Computed values

Crystal; Symmetry; System; Theory; Remark; Result
UTcC2; Pnma; +3% shear, axes [001] and [100]; GGA-PBEsol; -; "DOS within ~0.4 eV of EF 1.148 states/eV per atom; E_strain 4.992 meV/atom; σ_shear 4.627 GPa"
TaPtSi; Pnma; +1.5% biaxial strain parallel to (001), zero out-of-plane strain; HSE; -; "DOS within ~0.4 eV of EF 0.396 states/eV per atom; E_strain 10.73 meV/atom; half-trace of the in-plane stress tensor (compression negative) 7.382 GPa"
HfPd; Pmma; -; r²SCAN; -; DOS within ~0.4 eV of EF 0.769 states/eV per atom
HgInGa4S8; P-42m; -; LAK; -; DOS within ~0.4 eV of EF 0.180 states/eV per atom
NbSeS; P-3m1; P-3m1-type order, 25% pairs of dissimilar atoms; LDA; -; DOS within ~0.4 eV of EF 0.554 states/eV per atom
Ni8AuInSn2; P3m1; 8 GPa; GGA-PBEsol; -; DOS within ~0.4 eV of EF 0.807 states/eV per atom
HfZrPt12In2; I4/mmm; +3% biaxial strain in the (110) plane; HSE; -; "DOS within ~0.4 eV of EF 0.372 states/eV per atom; E_strain 18.99 meV/atom; half-trace of the in-plane stress tensor (compression negative) 6.030 GPa"
Ti2Al3Pt3; R-3m; -; BEEF-vdW; doubtful: the average over energy may be far from the value at the Fermi level itself, and can even change the other way; DOS within ~0.4 eV of EF 0.668 states/eV per atom
Ti2Rh2Co2ZnAl; P-4m2; -; r²SCAN; -; DOS within ~0.4 eV of EF 0.586 states/eV per atom
Li3ZnSc8Ni4; I4/mmm; -; vdW-DF3-opt2; -; DOS within ~0.4 eV of EF 0.864 states/eV per atom
NbSnS4; Pmmn; -; r2SCAN-L; -; DOS within ~0.4 eV of EF 0.391 states/eV per atom
Ti2Mo2Se3Te5; Cm; 8 GPa; vdW-DF2; -; DOS within ~0.4 eV of EF 0.696 states/eV per atom
V6MnCo; Cmmm; -; GGA-PBEsol; -; DOS within ~0.4 eV of EF 0.872 states/eV per atom
Ta2V2HfCr7Mo4; I-42m; -; HLE17; -; DOS within ~0.4 eV of EF 0.893 states/eV per atom
Hf5Si3; P63/mcm; -; HSE; -; DOS within ~0.4 eV of EF 0.321 states/eV per atom
Zr8In4Zn3Ga; I4/mmm; -; vdW-DF2; -; DOS within ~0.4 eV of EF 0.729 states/eV per atom
NbWRh6; P-3m1; -; r²SCAN; -; DOS within ~0.4 eV of EF 0.623 states/eV per atom
BaLa5Se8; I-4; -; r2SCAN+D4; -; DOS within ~0.4 eV of EF 0.655 states/eV per atom
W2Pb2S5Se3; P3m1; -; HSE; -; DOS within ~0.4 eV of EF 0.248 states/eV per atom
Ti2VMoTe8; Pmm2; -; LDA; -; "DOS within ~0.4 eV of EF 0.664 states/eV per atom; largest single-site spin moment (m_max) 0.001 Bohr magnetons"
BiSb3S3; R-3m; -; rVV10; -; DOS within ~0.4 eV of EF 0.119 states/eV per atom
Pt2PdMn3; P3m1; moments aligned ferromagnetically; GGA-PBEsol; -; "DOS within ~0.4 eV of EF 1.232 states/eV per atom; degree of spin polarisation around EF 22.48 %; largest single-site spin moment (m_max) 3.542 Bohr magnetons"
ZrNbC; P-3m1; -; r²SCAN; -; DOS within ~0.4 eV of EF 0.648 states/eV per atom
MnGa2Al6; P-62c; -; r²SCAN; -; DOS within ~0.4 eV of EF 0.282 states/eV per atom